Crystal	Symmetry	Case	Theory	Remark	Result	measured
BCu2InSeTe3	P1	-	PBEsol	-	longitudinal acoustic velocity (polycrystalline average) 4.056 km/s; polycrystalline transverse sound velocity 2.124 km/s; elastic-constant Debye temperature TD 245.7 K	-
InAl4P3Bi2	R3m	-	r2SCAN	-	density 4.718 g/cm3; mean NN distance 2.457 angstrom; lattice parameter a 4.174 angstrom; c 51.34 angstrom; mean Bi-site bond distance (CN = 4) 2.686 angstrom	-
Au2Ga2GeO6	C2/m	under 9 GPa	r2SCAN	-	calculated Eg 0.7 eV	-
Na2SrAsF	P4/mmm	-	PBEsol	doubtful	static dielectric constant κ 33	-
La2NiZn	R3m	-	r²SCAN+SOC	-	mean atomic volume 26 Å^3/atom	-
Na2ZnO2	I4/mmm	-	PET-OMat-S (machine-learned potential)	-	wavenumber of the lowest-lying optical phonon at the Brillouin zone centre (negative if imaginary) 76.02 cm^-1	-
Ru3Rh2Ag	P3m1	-	WC	-	density of states within about 0.2 eV of the Fermi energy 1.094 states/eV per atom	-
Cu2InNi	P4/mmm	-	HSE06	doubtful: it includes the strain energy of another functional's geometry	formation enthalpy -0.1 eV atom⁻¹	-
As4Hg2SiSn	I-4	-	SG4	-	C44 35.11 GPa; Poisson's ratio (Voigt–Reuss–Hill average) 0.316; longitudinal acoustic velocity (polycrystalline average) 3.753 km/s; polycrystalline transverse sound velocity 1.949 km/s; elastic-constant Debye temperature TD 219.6 K	-
ordered Mg0.2Cd0.8Se	R3m	+1.2% (0001) biaxial strain	r²SCAN+D3(BJ)-ATM	-	calculated lowest direct bandgap 1.317 eV	-
ScAl3Si2O10	Pnn2	-	r²SCAN+rVV10	-	mean atomic volume 11 Å^3/atom	-
MgSiO3	R32	at 2 GPa	PBEsol	-	wavenumber of the lowest-lying optical phonon at the Brillouin zone centre (negative if imaginary) 224.4 cm^-1; lattice thermal conductivity at 300 K, averaged over x, y and z 18.54 W/m·K; phonon thermal conductivity perpendicular to the c-axis at 300 K 16.60 W/m·K; c-axis lattice thermal conductivity at 300 K 22.43 W/m·K; average κL at 300 K (isotopically pure) 18.77 W/m·K	MgSiO3 (enstatite, Pbca) at ambient pressure: thermal conductivity 4.5 W/(m K) (298 K, average of literature measurements, mostly 20-35 C), thermal conductivity 4.34 W/(m K) (293 K), thermal conductivity 4.47 W/(m K) (293 K)